First-principles data

- c-indium sesquioxide, magnesium replacing indium, C2-symmetric In site, charge +1: r2SCAN meta-GGA interatomic separation r(Mg-O) for the 2 O atoms closest to Mg 2.06 Å, Mg–O stretching force constant for the 2 nearest O neighbors 3.1 eV/Å², Mg–O distance (3rd to 4th nearest O atoms) 2.09 Å, spring constant for stretching between magnesium and the 3rd to 4th closest oxygen atoms 2.8 eV/Å², Mg–O distance (5th to 6th nearest O atoms) 2.12 Å, radial spring constant between magnesium and the 5th to 6th closest oxygen atoms 1.4 eV/Å²
- monoclinic zirconium oxide, magnesium replacing zirconium, charge -2: HSE06 hybrid DFT distance between Mg and its 4th closest O neighbour 2.20 Å, spring constant along the line from magnesium to the 4th closest oxygen atom -0.4 eV/Å², distance between Mg and its 5th closest O neighbour 2.25 Å, spring constant along the line from magnesium to the 5th closest oxygen atom -0.8 eV/Å², distance between Mg and its 6th closest O neighbour 2.25 Å, spring constant along the line from magnesium to the 6th closest oxygen atom -1.2 eV/Å²